First-principles data

formula & symmetry & theory & result \\
\hline
tetragonal Ba2TlO4 & I4/mmm & r2SCAN meta-GGA & D_calc 7.24 g/cm^3; E_coh 4.40 eV atom⁻¹; N(E_F) 0.135 per eV per atom \\
CrCo20Sn2B6 & Fm-3m & r2SCAN meta-GGA & D_calc 8.75 g/cm^3; E_coh 4.96 eV atom⁻¹; N(E_F) 0.842 per eV per atom \\
Pb2GeTeSe2 & P3m1 & r²SCAN+rVV10 & D_calc 7.52 g/cm^3; energy above the convex hull of competing phases 41 meV atom⁻¹; E_coh 3.46 eV atom⁻¹ \\
orthorhombic WV4Ta2Ti3O20 & Cmm2 & r²SCAN+U & D_calc 6.23 g/cm^3; energy above the convex hull of competing phases 8 meV atom⁻¹ \\
NaGaGeAs2 & R3m & r²SCAN+rVV10 & D_calc 4.59 g/cm^3; energy above the convex hull of competing phases -4 meV atom⁻¹; E_coh 3.27 eV atom⁻¹ \\
orthorhombic Ni2FeMnB3 & Pnma & r2SCAN meta-GGA & D_calc 7.20 g/cm^3; energy above the convex hull of competing phases 46 meV atom⁻¹; E_coh 5.41 eV atom⁻¹; N(E_F) 0.21 per eV per atom \\
cubic nickel monophosphide & Fm-3m & r2SCAN meta-GGA & D_calc 4.68 g/cm^3; energy above the convex hull of competing phases 287 meV atom⁻¹; E_coh 4.22 eV atom⁻¹; N(E_F) 0.41 per eV per atom \\
triclinic ordered Ge0.5Si0.5B19As19 & P1 & HSE06 hybrid DFT & D_calc 5.20 g/cm^3; energy above the convex hull of competing phases 44 meV atom⁻¹ \\